formula  symmetry  system  theory  remark  result  measured
eta-AuSn₄  Ccce  biaxial ε_∥ = -1.6%, (010) plane  HISS+SOC  -  mean density of states in a window of roughly ±0.2 eV centred on E_F 0.353 states/eV per atom; avg. in-plane stress (+ = tension) -1.608 GPa  -
ScInO₃ (scandium indium oxide)  Pmn2₁  -  DFT (PBEsol)  -  average high-frequency dielectric constant 5.645; orientationally averaged refractive index in the long-wavelength limit 2.376  -
chalcostibite copper antimony disulfide  Pnma  uniaxial strain ∥ [010]: -2.4%, transverse dimensions constant  RS-DDH  -  theoretical band gap 1.53 eV  unstrained CuSbS2 (Pnma): band gap 1.5 eV (approximate)
Rh3In  I4/mmm  -  PET-OMAD-S (machine-learned potential)  -  mean atomic volume 14.8 A^3/atom  -
Ba₂ZrPbO₆ (barium zirconium lead oxide)  I4/m  -  DFT-LDA  -  m_e* 0.38 mₑ  -
ScNiAs (scandium nickel arsenide)  F-43m  lattice fixed to that of ScPdAs  DFT (r2SCAN)  -  theoretical E_g^dir 0.875 eV  -
Sr₂YNbO₆ (strontium yttrium niobate)  C2/m  -  DFT (PBEsol)  -  elastic-constant Debye temperature T_D 489.6 K  -
Sr₂BaPbS₄ (strontium barium lead sulfide)  P2/m  -  hybrid DFT (HSE06)  -  theoretical E_g^dir 3.242 eV  -
Ba3Lu2O6  I4/mmm  -  DFT (PBEsol)  -  hole effective mass m_h* harmonically averaged over directions 1.700 mₑ; arithmetic mean of the Voigt and Reuss shear moduli 41.07 GPa; E_VRH 108.0 GPa; C11 145.5 GPa; C12 96.38 GPa  -
InAlBP₃  P3m1  -  DFT (r2SCAN)  -  m_e* 0.22 mₑ  -
AgSnGaF₆ (silver tin gallium fluoride)  P3  -  rVV10  -  C33 31.48 GPa; C44 9.52 GPa; Hill-averaged Poisson ratio 0.300; isotropic aggregate V_P 2.908 km/s; isotropic aggregate V_S 1.554 km/s; elastic-constant Debye temperature T_D 215.4 K  -
intermetallic Nb₂GaAl₃  R-3m  9 GPa  DFT (r2SCAN)  without LO-TO splitting  highest optical phonon frequency at Γ 585 cm^-1  -
CdHg₂Be₂O₅ (cadmium mercury beryllium oxide)  R3m  -  hybrid DFT (HSE06)  doubtful: it includes the strain energy of another functional's geometry  formation energy -1.07 eV per atom  -
LiSrAs (lithium strontium arsenide)  P6₃/mmc  -  SevenNet-l3i5+D3(BJ) (machine-learned potential)  without LO-TO splitting  highest optical phonon frequency at Γ 375 cm^-1  -
intermetallic LaYCo  Immm  +0.8% uniaxial deformation along [100]  DFT (r2SCAN)  -  mean atomic volume 26.2 A^3/atom  -
Al2AsSb  P-4m2  -  DFT-LDA  doubtful  average high-frequency dielectric constant 11.08; orientationally averaged refractive index in the long-wavelength limit 3.328  -
intermetallic MgCdPt₂In₂  P-4m2  -  hybrid DFT (HSE06)  -  formation energy -0.58 eV per atom  -
NbZrCN  R3m  -  PBEsol+DMFT  -  maximum long-time d-shell magnetic moment in the paramagnetic phase 0.082 μB; maximum instantaneous local moment of a d shell 1.641 μB; quasiparticle mass enhancement factor m*/m_b 1.059  -
CsBi₂F₇ (cesium bismuth fluoride)  Cmmm  -0.75% uniaxial deformation along [001]  WC  -  theoretical band gap 3.63 eV  -
intermetallic Nb₆Cr  C2/m  -1% uniaxial deformation along [100]  r2SCAN+rVV10  -  mean density of states in a window of roughly ±0.2 eV centred on E_F 1.182 states/eV per atom; strain energy per atom 0.445 meV/atom; σ (uniaxial, tension positive) -0.918 GPa  -
GaAl₄BAs₆  Cm  -  PBEsol+D3(BJ)  doubtful: it includes the strain energy of another functional's geometry  formation energy -0.19 eV per atom  -
Ti₃C₂Al MAX phase  -  -  DFT (r2SCAN)  -  formation energy -0.93 eV per atom  -
CsTaO₃ (cesium tantalate)  Cmmm  -  DFT (PBEsol)  -  lowest optical phonon frequency at Γ (imaginary shown as negative) -154.0 cm^-1; average high-frequency dielectric constant 5.418; orientationally averaged refractive index in the long-wavelength limit 2.328  -
Ca₄SeTe₃  Cmmm  +3% uniaxial deformation along [010]  DFT (PBEsol)  without LO-TO splitting  highest optical phonon frequency at Γ 236 cm^-1  -